Simulation summary

Ni2 Pt3 in #166 was studied in HSE06, where its calculated energy band gap equals 0.00 eV.

Within HSE06, As2 O8 Sc1 Y1 in #119 is found to have a calculated energy band gap of 5.94 eV.

Ni6 Pd2 Pt1 in #136 was studied in HSE06, where its calculated energy band gap equals 0.00 eV.

Within r2SCAN+U, Fe2CrO5 in C2/c is found to have a calculated energy band gap of 0.68 eV.

PmSm4N5 in I4 was studied in r2SCAN (remark: 4f levels left out), where its calculated energy band gap equals 0.19 eV.

Within HSE06, MnTcBr6 in P-31m is found to have a calculated energy band gap of 2.22 eV.

Within r2SCAN, Cu1 Hf1 Zn2 in #63 is found to have a calculated energy band gap of 0.00 eV.

F6 Pt1 Rh1 in #5 was studied in HSE06, where its calculated energy band gap equals 2.20 eV.

Ba1 O6 Pt1 Sb1 in #149 was studied in HSE06, where its calculated energy band gap equals 1.09 eV.

Within HSE06, Mg1 Pa2 Rb2 Te6 in #12 is found to have a calculated energy band gap of 2.21 eV.

Within HSE06, Ca3Ga3Sn2O12 in Ia-3d is found to have a calculated energy band gap of 0.00 eV.

Within HSE06, C<sub>6</sub>H<sub>11</sub>NO<sub>3</sub>S in #5 is found to have a calculated energy band gap of 5.62 eV.

ordered Sr<sub>0.5</sub>Ca<sub>0.5</sub>S in #123 was studied in HSE06, where its calculated energy band gap equals 3.41 eV.

Within HSE06, LiNiSnO4 in Imma is found to have a calculated energy band gap of 2.05 eV.

Within r2SCAN+rVV10, SrAu2Bi2 in I4/mmm is found to have a calculated energy band gap of 0.00 eV.

Ag1 Au1 In2 in #38 was studied in r2SCAN, where its calculated energy band gap equals 0.00 eV.

Within GW (G0W0 from r2SCAN), KNbS2 in P63/mmc is found to have a calculated energy band gap of 1.37 eV.

Within HSE06, Ce2TaNbN6 in P21/c is found to have a calculated energy band gap of 1.04 eV.

Within HSE06, Cu2SiTe3 in Cc is found to have a calculated energy band gap of 0.88 eV.

Al1 Rh2 V1 in #139 was studied in r2SCAN, where its calculated energy band gap equals 0.00 eV.

C<sub>6</sub>H<sub>6</sub>N<sub>2</sub>O<sub>2</sub>S in #14 was studied in HSE06, where its calculated energy band gap equals 4.14 eV.

Ba3VO6 in Cmc21 was studied in HSE06, where its calculated energy band gap equals 1.12 eV.

CaMg2TcN4 in Pmn21 was studied in r2SCAN, where its calculated energy band gap equals 0.25 eV.

Al1 Cu1 V2 in #11 was studied in r2SCAN, where its calculated energy band gap equals 0.00 eV.